First-principles data

Formula  System  Theory  Remark  Result
a-GaZnO (Ga:Zn = 1:5)  78 O atoms, quenched sample no. 2, free of defects  r2SCAN with semicore states  such values missed their lab check; a learned potential made the glass  average absolute nuclear quadrupole coupling constant C_Q of ¹⁷O across all sites 3.08 MHz; ¹⁷O QCC C_Q (mean magnitude over the 23 oxygen atoms coordinated to 3 metal centers) 4.52 MHz; ¹⁷O QCC C_Q (mean magnitude over the 54 oxygen atoms coordinated to 4 metal centers) 2.50 MHz
In-Ga-Zn oxide (amorphous, 1:1:4 metal atomic ratio)  84 O atoms, quenched sample no. 3, free of defects  r2SCAN with semicore states  such values missed their lab check; a learned potential made the glass  average absolute nuclear quadrupole coupling constant C_Q of ¹⁷O across all sites 3.08 MHz; ¹⁷O QCC C_Q (mean magnitude over the 21 oxygen atoms coordinated to 3 metal centers) 4.63 MHz; ¹⁷O QCC C_Q (mean magnitude over the 63 oxygen atoms coordinated to 4 metal centers) 2.57 MHz
In-Ga-Zn oxide (amorphous, 2:2:1 metal atomic ratio)  98 O atoms, quenched sample no. 6, free of defects  LAK on r2SCAN geometries  such values missed their lab check; a learned potential made the glass  average absolute nuclear quadrupole coupling constant C_Q of ¹⁷O across all sites 3.83 MHz; ¹⁷O QCC C_Q (mean magnitude over the 60 oxygen atoms coordinated to 3 metal centers) 4.37 MHz; ¹⁷O QCC C_Q (mean magnitude over the 38 oxygen atoms coordinated to 4 metal centers) 2.99 MHz
amorphous form of InGaZnO4  96 O atoms, quenched sample no. 2, free of defects  r2SCAN  such values missed their lab check; a learned potential made the glass  average absolute nuclear quadrupole coupling constant C_Q of ¹⁷O across all sites 3.68 MHz; ¹⁷O QCC C_Q (mean magnitude over the 50 oxygen atoms coordinated to 3 metal centers) 4.69 MHz; ¹⁷O QCC C_Q (mean magnitude over the 45 oxygen atoms coordinated to 4 metal centers) 2.58 MHz
In-Ga-Zn oxide (amorphous, 1:1:2 metal atomic ratio)  90 O atoms, quenched sample no. 1, free of defects  r2SCAN with semicore states  such values missed their lab check; a learned potential made the glass  average absolute nuclear quadrupole coupling constant C_Q of ¹⁷O across all sites 3.51 MHz; ¹⁷O QCC C_Q (mean magnitude over the 40 oxygen atoms coordinated to 3 metal centers) 4.67 MHz; ¹⁷O QCC C_Q (mean magnitude over the 50 oxygen atoms coordinated to 4 metal centers) 2.59 MHz
amorphous In-Ga-Zn oxide (In:Ga:Zn = 5:1:3)  96 O atoms, defect-free, quenched sample 4  LAK on r2SCAN geometries  such values missed their lab check; a learned potential made the glass  average absolute nuclear quadrupole coupling constant C_Q of ¹⁷O across all sites 2.88 MHz; ¹⁷O QCC C_Q (mean magnitude over the 28 oxygen atoms coordinated to 3 metal centers) 4.48 MHz; ¹⁷O QCC C_Q (mean magnitude over the 68 oxygen atoms coordinated to 4 metal centers) 2.22 MHz
amorphous In-Ga oxide (In:Ga = 1:5)  108 O atoms, defect-free, quenched sample 2  HSE06 on r2SCAN geometries  such values missed their lab check; a learned potential made the glass  average absolute nuclear quadrupole coupling constant C_Q of ¹⁷O across all sites 5.00 MHz; ¹⁷O QCC C_Q (mean magnitude over the 91 oxygen atoms coordinated to 3 metal centers) 5.39 MHz; ¹⁷O QCC C_Q (mean magnitude over the 17 oxygen atoms coordinated to 4 metal centers) 2.90 MHz
amorphous In-Ga-Zn oxide (In:Ga:Zn = 4:2:3)  96 O atoms, defect-free, quenched sample 6  r2SCAN with semicore states  such values missed their lab check; a learned potential made the glass  average absolute nuclear quadrupole coupling constant C_Q of ¹⁷O across all sites 3.49 MHz; ¹⁷O QCC C_Q (mean magnitude over the 46 oxygen atoms coordinated to 3 metal centers) 4.69 MHz; ¹⁷O QCC C_Q (mean magnitude over the 49 oxygen atoms coordinated to 4 metal centers) 2.39 MHz